Relaxed structures from a DFT study of AlH(CH3) adsorbed on Al-terminated Al3Ti(110) precovered with 8.6 CH3 per nm²

They can include metastable forms and reference structures, such as a clean host or a free molecule. Learned potentials proposed many of the starting structures, and made any amorphous part.

A slab (Al67C13H40Ti18), relaxed in rev-vdW-DF2 with the first 48 atoms held:
138
Lattice="10.842 0 0 -2.7105 12.9145 0 0 0 25" pbc="T T F"
Al 1.355 2.152 6
Al 4.066 2.152 6
Al 6.776 2.152 6
Al 9.487 2.152 6
Al -1.355 6.457 6
Al 1.355 6.457 6
Al 4.066 6.457 6
Al 6.776 6.457 6
Al -1.355 10.762 6
Al 1.355 10.762 6
Al 4.066 10.762 6
Al 6.776 10.762 6
Al 0 0 7.355
Ti 2.711 0 7.355
Al 5.421 0 7.355
Ti 8.132 0 7.355
Ti 0 4.305 7.355
Al 2.71 4.305 7.355
Ti 5.421 4.305 7.355
Al 8.132 4.305 7.355
Al 0 8.61 7.355
Ti 2.711 8.61 7.355
Al 5.421 8.61 7.355
Ti 8.131 8.61 7.355
Al 1.355 2.152 8.71
Al 4.066 2.152 8.71
Al 6.776 2.152 8.71
Al 9.487 2.152 8.71
Al -1.355 6.457 8.71
Al 1.355 6.457 8.71
Al 4.066 6.457 8.71
Al 6.776 6.457 8.71
Al -1.355 10.762 8.71
Al 1.355 10.762 8.71
Al 4.066 10.762 8.71
Al 6.776 10.762 8.71
Ti 0 0 10.066
Al 2.711 0 10.066
Ti 5.421 0 10.066
Al 8.132 0 10.066
Al 0 4.305 10.066
Ti 2.71 4.305 10.066
Al 5.421 4.305 10.066
Ti 8.132 4.305 10.066
Ti 0 8.61 10.066
Al 2.711 8.61 10.066
Ti 5.421 8.61 10.066
Al 8.131 8.61 10.066
Al 4.028 6.443 11.243
Al 1.388 10.736 11.335
Al 4.067 2.15 11.438
Al -1.362 6.502 11.419
Al 1.337 6.477 11.431
Al 6.727 6.479 11.435
Al 6.771 10.745 11.417
Al -1.326 10.76 11.423
Al 6.797 2.149 11.475
Al 1.344 2.173 11.492
Al 9.493 2.156 11.509
Al 4.067 10.726 11.506
Ti -0.043 4.416 12.742
Ti 2.682 8.579 12.728
Ti 8.108 8.637 12.698
Ti 5.454 12.841 12.699
Al 2.635 4.342 12.758
Ti 5.356 4.281 12.837
Al -0.025 8.596 12.845
Al 5.433 8.619 12.825
Al 2.782 12.881 12.78
Ti 2.8 0.016 12.872
Al 8.028 4.452 12.9
Al -2.605 12.839 12.889
Al 4.037 6.519 13.758
Al 1.458 10.726 13.886
Al 4.06 2.167 14.122
Al 7.101 2.113 14.212
Al 1.039 2.272 14.211
Al 1.366 6.324 14.239
Al -1.399 6.678 14.229
Al -1.311 10.673 14.237
Al 6.679 10.686 14.191
Al 6.71 6.579 14.265
H 0.31 4.272 14.506
H 2.767 8.477 14.793
Al 9.441 0.779 14.869
Al 4.347 12.134 14.921
Al 9.469 3.786 14.976
H 5.149 4.539 15.05
C 2.53 9.541 15.104
H 0.161 12.759 15.102
C 4.359 3.788 15.29
C 3.627 0.628 15.351
H 3.431 4.331 15.485
H 3.474 9.894 15.53
H 4.542 0.109 15.648
H 1.834 9.372 15.944
C -1.145 7.379 16.112
H -0.35 8.137 16.09
C 6.462 9.97 16.071
H 3.212 1.128 16.233
C 6.759 2.205 16.225
C 1.332 2.452 16.211
H 4.703 3.341 16.233
C 1.855 6.268 16.204
C 6.273 6.506 16.244
H 7.236 9.202 16.201
H 5.493 9.462 16.198
C -1.045 10.813 16.242
H 2.942 6.253 16.395
H 8.775 7.894 16.414
H 2.252 2.994 16.468
H 6.714 3.261 16.525
H 5.288 6.957 16.457
H 5.838 1.713 16.564
H 6.243 5.47 16.613
H -0.047 10.462 16.553
H -1.129 11.861 16.566
H 1.355 1.476 16.711
H 0.508 3.014 16.668
H 1.433 5.367 16.676
H 1.457 7.143 16.736
C 9.746 0.447 16.816
H 7.586 1.753 16.786
H 7.01 7.055 16.845
H -1.786 10.223 16.796
C 3.767 11.89 16.817
C 9.233 4.166 16.909
H -0.898 6.637 16.878
H 6.581 10.713 16.87
H 2.695 11.665 16.915
H 7.905 12.7 16.939
H 8.389 4.852 17.065
H -0.706 4.65 17.308
H 4.315 11.052 17.271
H 6.171 12.857 17.268
H 9.941 1.362 17.388
H 3.972 12.785 17.419
H 9.043 3.26 17.497

A slab (Al67C13H40Ti18), relaxed in rev-vdW-DF2 with the first 48 atoms held:
138
Lattice="10.842 0 0 -2.7105 12.9145 0 0 0 25" pbc="T T F"
Al 1.355 2.152 6
Al 4.066 2.152 6
Al 6.776 2.152 6
Al 9.487 2.152 6
Al -1.355 6.457 6
Al 1.355 6.457 6
Al 4.066 6.457 6
Al 6.776 6.457 6
Al -1.355 10.762 6
Al 1.355 10.762 6
Al 4.066 10.762 6
Al 6.776 10.762 6
Al 0 0 7.355
Ti 2.711 0 7.355
Al 5.421 0 7.355
Ti 8.132 0 7.355
Ti 0 4.305 7.355
Al 2.71 4.305 7.355
Ti 5.421 4.305 7.355
Al 8.132 4.305 7.355
Al 0 8.61 7.355
Ti 2.711 8.61 7.355
Al 5.421 8.61 7.355
Ti 8.131 8.61 7.355
Al 1.355 2.152 8.71
Al 4.066 2.152 8.71
Al 6.776 2.152 8.71
Al 9.487 2.152 8.71
Al -1.355 6.457 8.71
Al 1.355 6.457 8.71
Al 4.066 6.457 8.71
Al 6.776 6.457 8.71
Al -1.355 10.762 8.71
Al 1.355 10.762 8.71
Al 4.066 10.762 8.71
Al 6.776 10.762 8.71
Ti 0 0 10.066
Al 2.711 0 10.066
Ti 5.421 0 10.066
Al 8.132 0 10.066
Al 0 4.305 10.066
Ti 2.71 4.305 10.066
Al 5.421 4.305 10.066
Ti 8.132 4.305 10.066
Ti 0 8.61 10.066
Al 2.711 8.61 10.066
Ti 5.421 8.61 10.066
Al 8.131 8.61 10.066
Al 4.039 6.481 11.346
Al 4.069 10.746 11.265
Al 4.053 2.152 11.43
Al -1.36 6.501 11.406
Al 6.75 6.46 11.408
Al 6.777 10.722 11.411
Al -1.321 10.756 11.43
Al 6.775 2.113 11.483
Al 9.479 2.13 11.493
Al 1.335 2.168 11.485
Al 1.347 6.487 11.469
Al 1.373 10.766 11.458
Ti -0.104 4.367 12.712
Ti 2.747 8.604 12.743
Ti 8.117 8.642 12.716
Ti 5.457 12.787 12.651
Al 2.612 4.329 12.775
Al 5.45 8.601 12.809
Al 2.778 12.875 12.794
Ti 2.766 0.036 12.87
Ti 5.334 4.245 12.864
Al 7.985 4.361 12.864
Al 0.02 8.629 12.912
Al -2.622 12.821 12.891
Al 4.112 10.787 13.814
Al 3.983 6.453 13.906
Al 4.057 2.184 14.127
Al 9.408 6.565 14.117
Al 1.002 2.245 14.202
Al 6.7 6.49 14.19
Al 1.456 10.601 14.245
Al -1.368 10.673 14.238
Al 7.035 1.863 14.254
Al 1.236 6.125 14.309
Al 6.707 10.573 14.331
H 0.181 4.249 14.481
Al 9.358 0.566 14.92
Al 9.362 3.564 14.889
H 5.344 4.497 14.992
H 0.09 12.712 14.968
C 3.542 0.594 15.244
H 2.941 8.537 15.216
C 4.611 3.718 15.333
C 3.718 7.765 15.408
H 4.456 0.088 15.557
H 4.654 8.282 15.631
H 3.725 4.261 15.685
C -1.395 7.467 15.932
H 8.674 8.248 15.942
H 3.084 1.047 16.133
H -0.426 7.961 16.077
H 6.753 0.252 16.23
C 6.601 1.345 16.192
C 1.351 2.508 16.183
H 5.125 3.276 16.197
C 6.492 6.358 16.196
C 1.898 10.608 16.229
C 1.363 6.005 16.309
H 3.382 7.228 16.304
C 6.218 10.183 16.262
C -1.28 10.82 16.255
H 2.328 2.957 16.402
H 5.131 10.237 16.442
H 2.965 10.819 16.421
H 5.464 6.134 16.511
H 6.541 9.165 16.523
H 5.601 1.535 16.597
H 0.606 3.192 16.61
H 2.247 5.439 16.643
H 7.136 5.555 16.571
H 1.702 9.602 16.637
H -1 11.831 16.587
H 1.277 1.564 16.739
H 0.477 5.469 16.674
H 6.8 7.285 16.695
H -0.542 10.115 16.653
H 8.598 10.562 16.706
C 9.013 3.91 16.816
H 9.261 6.797 16.782
H 1.383 6.984 16.808
H 1.315 11.328 16.815
C 9.72 0.417 16.867
H 7.319 1.797 16.892
H 7.941 3.799 17.03
H 6.684 10.871 16.974
H 9.307 4.931 17.091
H 7.892 12.706 17.052
H 6.139 12.862 17.346
H 9.887 1.384 17.351
H 9.551 3.224 17.482

A slab (Al67C13H40Ti18), relaxed in rev-vdW-DF2 with the first 48 atoms held:
138
Lattice="10.842 0 0 -2.7105 12.9145 0 0 0 25" pbc="T T F"
Al 1.355 2.152 6
Al 4.066 2.152 6
Al 6.776 2.152 6
Al 9.487 2.152 6
Al -1.355 6.457 6
Al 1.355 6.457 6
Al 4.066 6.457 6
Al 6.776 6.457 6
Al -1.355 10.762 6
Al 1.355 10.762 6
Al 4.066 10.762 6
Al 6.776 10.762 6
Al 0 0 7.355
Ti 2.711 0 7.355
Al 5.421 0 7.355
Ti 8.132 0 7.355
Ti 0 4.305 7.355
Al 2.71 4.305 7.355
Ti 5.421 4.305 7.355
Al 8.132 4.305 7.355
Al 0 8.61 7.355
Ti 2.711 8.61 7.355
Al 5.421 8.61 7.355
Ti 8.131 8.61 7.355
Al 1.355 2.152 8.71
Al 4.066 2.152 8.71
Al 6.776 2.152 8.71
Al 9.487 2.152 8.71
Al -1.355 6.457 8.71
Al 1.355 6.457 8.71
Al 4.066 6.457 8.71
Al 6.776 6.457 8.71
Al -1.355 10.762 8.71
Al 1.355 10.762 8.71
Al 4.066 10.762 8.71
Al 6.776 10.762 8.71
Ti 0 0 10.066
Al 2.711 0 10.066
Ti 5.421 0 10.066
Al 8.132 0 10.066
Al 0 4.305 10.066
Ti 2.71 4.305 10.066
Al 5.421 4.305 10.066
Ti 8.132 4.305 10.066
Ti 0 8.61 10.066
Al 2.711 8.61 10.066
Ti 5.421 8.61 10.066
Al 8.131 8.61 10.066
Al 9.489 2.14 11.259
Al 6.761 10.779 11.346
Al 1.322 2.123 11.437
Al 4.069 2.139 11.441
Al 4.027 6.424 11.413
Al -1.346 6.487 11.436
Al 4.089 10.733 11.448
Al -1.354 10.775 11.376
Al 1.404 10.803 11.402
Al 6.771 2.113 11.487
Al 1.336 6.465 11.548
Al 6.73 6.499 11.466
Ti 8.166 8.677 12.67
Ti -0.017 12.892 12.69
Al 2.655 4.141 12.835
Ti -0.092 4.261 12.84
Al 7.975 4.35 12.775
Ti 2.74 8.586 12.754
Al 0.024 8.852 12.815
Al -2.685 12.822 12.774
Ti 5.449 12.829 12.785
Ti 5.335 4.309 12.905
Al 5.438 8.575 12.85
Al 2.732 12.882 12.937
Al 9.418 2.054 13.758
Al 3.999 6.414 14.036
Al 6.8 10.63 13.972
Al 3.99 1.956 14.248
Al -1.076 6.77 14.158
Al 4.023 10.598 14.211
Al 1.321 10.894 14.206
Al 1.266 1.81 14.27
Al 6.813 2.033 14.313
Al 7.033 6.681 14.258
Al -1.381 10.741 14.257
H -0.038 3.713 14.605
H 2.461 8.617 14.781
Al 1.181 5.11 14.916
H 5.35 4.107 15.016
Al 8.948 4.392 15.097
C 2.663 7.537 15.059
H 5.699 12.862 15.109
C 4.787 5.033 15.323
C 6.492 12.102 15.316
H 1.664 7.197 15.365
H 7.422 12.635 15.518
H 3.89 4.64 15.816
H 3.236 7.653 15.997
H 0.018 8.281 15.979
H 5.421 5.49 16.09
C 6.709 7.345 16.14
C -0.645 7.406 16.061
C 0.581 1.714 16.175
H 7.271 8.287 16.232
C 4.295 10.245 16.185
C 1.378 11.233 16.195
H 6.165 11.611 16.241
H 10.326 1.638 16.268
C 6.973 1.677 16.301
C 3.883 1.981 16.267
C -1.708 10.673 16.256
H 5.656 7.575 16.355
H 5.228 9.698 16.379
H 6.444 0.738 16.524
H -1.593 7.756 16.489
H 8.164 10.216 16.501
H 2.294 11.78 16.452
H 0.521 11.86 16.47
H 4.195 0.988 16.619
H 8.023 1.545 16.604
H 2.868 2.145 16.641
H 3.465 9.639 16.57
H 1.001 0.819 16.661
H 4.536 2.73 16.729
H -1.695 11.68 16.698
H 0.879 2.588 16.768
H -0.202 6.706 16.779
H -0.931 10.08 16.752
H 1.345 10.316 16.802
H 4.315 11.171 16.778
H 6.54 2.462 16.933
C 1.608 4.976 16.852
H 7.076 6.661 16.923
H 2.338 4.183 17.069
C 8.757 4.333 17.058
H 7.69 4.293 17.321
H 2.014 5.917 17.252
H 0.697 4.74 17.425
H 9.248 3.453 17.496
H 9.184 5.241 17.504

A slab (Al67C13H40Ti18), relaxed in rev-vdW-DF2 with the first 48 atoms held:
138
Lattice="10.842 0 0 -2.7105 12.9145 0 0 0 25" pbc="T T F"
Al 1.355 2.152 6
Al 4.066 2.152 6
Al 6.776 2.152 6
Al 9.487 2.152 6
Al -1.355 6.457 6
Al 1.355 6.457 6
Al 4.066 6.457 6
Al 6.776 6.457 6
Al -1.355 10.762 6
Al 1.355 10.762 6
Al 4.066 10.762 6
Al 6.776 10.762 6
Al 0 0 7.355
Ti 2.711 0 7.355
Al 5.421 0 7.355
Ti 8.132 0 7.355
Ti 0 4.305 7.355
Al 2.71 4.305 7.355
Ti 5.421 4.305 7.355
Al 8.132 4.305 7.355
Al 0 8.61 7.355
Ti 2.711 8.61 7.355
Al 5.421 8.61 7.355
Ti 8.131 8.61 7.355
Al 1.355 2.152 8.71
Al 4.066 2.152 8.71
Al 6.776 2.152 8.71
Al 9.487 2.152 8.71
Al -1.355 6.457 8.71
Al 1.355 6.457 8.71
Al 4.066 6.457 8.71
Al 6.776 6.457 8.71
Al -1.355 10.762 8.71
Al 1.355 10.762 8.71
Al 4.066 10.762 8.71
Al 6.776 10.762 8.71
Ti 0 0 10.066
Al 2.711 0 10.066
Ti 5.421 0 10.066
Al 8.132 0 10.066
Al 0 4.305 10.066
Ti 2.71 4.305 10.066
Al 5.421 4.305 10.066
Ti 8.132 4.305 10.066
Ti 0 8.61 10.066
Al 2.711 8.61 10.066
Ti 5.421 8.61 10.066
Al 8.131 8.61 10.066
Al 4.039 6.48 11.345
Al 4.07 10.746 11.265
Al 4.054 2.152 11.43
Al -1.36 6.5 11.406
Al 6.75 6.459 11.407
Al 6.777 10.722 11.411
Al -1.321 10.756 11.43
Al 6.775 2.113 11.483
Al 9.48 2.13 11.493
Al 1.335 2.168 11.484
Al 1.347 6.487 11.47
Al 1.374 10.766 11.457
Ti -0.102 4.366 12.713
Ti 2.748 8.602 12.744
Ti 8.117 8.642 12.716
Ti 5.457 12.787 12.651
Al 2.614 4.328 12.774
Al 5.451 8.6 12.809
Al 2.779 12.875 12.793
Ti 2.767 0.036 12.87
Ti 5.335 4.244 12.863
Al 7.987 4.361 12.865
Al 0.02 8.629 12.91
Al -2.621 12.821 12.891
Al 4.114 10.786 13.814
Al 3.986 6.452 13.906
Al 4.059 2.182 14.128
Al 9.41 6.564 14.117
Al 1.005 2.243 14.201
Al 6.702 6.489 14.19
Al 1.457 10.6 14.245
Al -1.367 10.673 14.238
Al 7.035 1.862 14.255
Al 1.238 6.119 14.311
Al 6.708 10.569 14.333
H 0.183 4.251 14.481
Al 9.356 0.561 14.922
Al 9.364 3.559 14.889
H 5.343 4.496 14.993
H 0.091 12.71 14.965
C 3.544 0.591 15.243
H 2.939 8.539 15.207
C 4.611 3.717 15.334
C 3.714 7.766 15.404
H 4.458 0.084 15.555
H 4.65 8.283 15.63
H 3.725 4.26 15.686
C -1.384 7.467 15.931
H 8.685 8.249 15.939
H 3.087 1.041 16.133
H -0.415 7.963 16.071
H 6.746 0.247 16.226
C 6.599 1.34 16.191
C 1.354 2.504 16.183
H 5.125 3.276 16.198
C 6.497 6.351 16.196
C 1.899 10.604 16.228
C 1.365 5.999 16.311
H 3.373 7.233 16.299
C 6.219 10.176 16.263
C -1.279 10.822 16.256
H 2.335 2.946 16.403
H 5.133 10.239 16.445
H 2.966 10.811 16.421
H 5.463 6.157 16.512
H 6.532 9.153 16.518
H 5.6 1.534 16.597
H 0.616 3.194 16.608
H 2.249 5.433 16.644
H 7.115 5.522 16.561
H 1.699 9.599 16.636
H -0.997 11.832 16.587
H 1.273 1.56 16.738
H 0.479 5.462 16.676
H 6.838 7.262 16.702
H -0.542 10.115 16.653
H 8.599 10.565 16.707
C 9.019 3.907 16.817
H 9.274 6.801 16.784
H 1.384 6.977 16.811
H 1.318 11.326 16.815
C 9.714 0.415 16.87
H 7.319 1.786 16.892
H 7.954 3.761 17.045
H 6.692 10.857 16.978
H 9.278 4.941 17.078
H 7.893 12.714 17.059
H 6.137 12.848 17.344
H 9.865 1.384 17.355
H 9.589 3.249 17.483

A slab (Al66C12H36Ti18), relaxed in rev-vdW-DF2 with the first 48 atoms held:
132
Lattice="10.842 0 0 -2.7105 12.9145 0 0 0 25" pbc="T T F"
Al 1.355 2.152 6
Al 4.066 2.152 6
Al 6.776 2.152 6
Al 9.487 2.152 6
Al -1.355 6.457 6
Al 1.355 6.457 6
Al 4.066 6.457 6
Al 6.776 6.457 6
Al -1.355 10.762 6
Al 1.355 10.762 6
Al 4.066 10.762 6
Al 6.776 10.762 6
Al 0 0 7.355
Ti 2.711 0 7.355
Al 5.421 0 7.355
Ti 8.132 0 7.355
Ti 0 4.305 7.355
Al 2.71 4.305 7.355
Ti 5.421 4.305 7.355
Al 8.132 4.305 7.355
Al 0 8.61 7.355
Ti 2.711 8.61 7.355
Al 5.421 8.61 7.355
Ti 8.131 8.61 7.355
Al 1.355 2.152 8.71
Al 4.066 2.152 8.71
Al 6.776 2.152 8.71
Al 9.487 2.152 8.71
Al -1.355 6.457 8.71
Al 1.355 6.457 8.71
Al 4.066 6.457 8.71
Al 6.776 6.457 8.71
Al -1.355 10.762 8.71
Al 1.355 10.762 8.71
Al 4.066 10.762 8.71
Al 6.776 10.762 8.71
Ti 0 0 10.066
Al 2.711 0 10.066
Ti 5.421 0 10.066
Al 8.132 0 10.066
Al 0 4.305 10.066
Ti 2.71 4.305 10.066
Al 5.421 4.305 10.066
Ti 8.132 4.305 10.066
Ti 0 8.61 10.066
Al 2.711 8.61 10.066
Ti 5.421 8.61 10.066
Al 8.131 8.61 10.066
Al 9.511 2.205 11.33
Al 4.033 6.434 11.265
Al 1.403 10.722 11.348
Al 4.042 2.167 11.434
Al 6.819 2.21 11.436
Al 1.339 6.437 11.42
Al 6.739 6.457 11.418
Al 9.472 6.453 11.413
Al -1.304 10.696 11.433
Al 6.763 10.754 11.446
Al 1.331 2.127 11.612
Al 4.068 10.769 11.64
Ti 5.366 4.298 12.71
Ti -0.032 4.353 12.746
Ti 2.699 8.539 12.725
Ti 8.119 8.565 12.693
Ti 8.251 0.073 12.848
Al 5.5 0.151 12.822
Al 2.67 4.312 12.813
Al 5.417 8.528 12.797
Ti 2.813 0.005 12.883
Al 8.075 4.428 12.898
Al -0.004 8.495 12.887
Al -2.597 12.7 12.866
Al 4.057 6.42 13.821
Al 9.606 2.267 13.857
Al 1.582 10.773 13.89
Al 1.398 6.41 14.217
Al 6.739 10.389 14.237
Al -1.318 10.502 14.242
Al 3.978 2.292 14.308
Al 6.862 2.283 14.262
Al 6.697 6.52 14.263
Al 9.434 6.519 14.253
H 0.399 4.234 14.838
H 2.927 8.549 14.803
H -0.441 12.719 14.791
Al 4.105 12.328 14.953
C 2.783 0.768 15.083
C 2.628 9.592 15.131
C -0.112 3.279 15.159
Al 6.782 12.899 15.194
H 1.972 1.339 15.558
H 0.7 2.673 15.58
H 3.558 9.994 15.553
H 3.479 0.466 15.883
H 10.055 3.597 15.969
H 1.941 9.395 15.972
C 3.864 3.293 16.053
H 4.526 4.168 16.091
C 7.172 2.691 16.224
H 2.825 3.648 16.154
C 1.805 6.394 16.203
C 6.111 6.578 16.2
C 6.378 10.014 16.203
C -0.85 10.403 16.207
H 7.385 3.768 16.307
C 9.355 6.334 16.261
H 5.098 6.998 16.332
H 5.446 9.429 16.264
H 2.878 6.52 16.427
H -0.444 9.395 16.396
H 7.196 9.354 16.531
H 6.098 5.563 16.627
H 8.536 5.665 16.558
H -0.11 11.14 16.555
H 8.026 2.148 16.658
H 1.49 5.449 16.671
H -0.561 5.933 16.687
H 1.272 7.216 16.704
H 9.162 7.319 16.717
H 6.29 2.482 16.844
H 6.792 7.196 16.802
H -1.75 10.513 16.831
C 3.492 12.265 16.841
H 4.088 2.637 16.911
H 6.305 10.834 16.93
H 2.395 12.195 16.918
C 10.163 0.294 17.027
H 10.421 1.35 17.19
H -2.496 12.601 17.236
H 6.524 0.254 17.38
H 3.912 11.392 17.365
H 9.392 0.022 17.766
